compound, case, functional, remark, ¹³⁹La isotropic hyperfine coupling constant [MHz], b(¹³⁹La) (A∥ = a_iso + 2b) [MHz]
hexagonal La2O3, "O vacancy adjacent to Si substituting for La (V(O)–Si(La)), charge +2, spin 1/2, on the O site with 6 La at a mean 2.73 Å, about Cs symmetry, nucleus: La with 7 O at 2.38 to 2.75 Å, 6.13 Å from the atom with the most spin", r²SCAN on HSE06 geometries, the isotropic part lacks core polarization, 12.6, 0.23